Calculated properties

When an O atom (bonded to 2 Ga and 2 Zn at 1.84 to 2.16 Å) in amorphous In-Ga-Zn oxide (In:Ga:Zn = 1:3:2) (defect-free, quenched sample 6) is calculated with LAK on r²SCAN geometries (remark: such values missed their lab check; a learned potential made the glass), the quadrupole coupling C_Q of ¹⁷O is -2.63 MHz.